First-principles data

* C13H11Br2N2Sb (space group Cm, No. 8), under biaxial strain of +2% in the (001) plane, other dimensions fixed: hybrid DFT (HSE06) calculated E_gap 2.99 eV
* HfW4Si3C8 (space group P3m1, No. 156): DFT (r2SCAN) E_f 0.24 eV/atom
* AgCd2SbSe4 (space group Cm, No. 8): hybrid DFT (HSE06) average nearest-neighbor distance at the 4-coordinate Sb site 2.765 Å
* Na3TaSe3Te (space group Cmc2_1, No. 36): PET-OMat-S (machine-learned potential) (remark: without LO-TO splitting) highest phonon wavenumber at q = 0 (without LO–TO splitting) 284 cm-1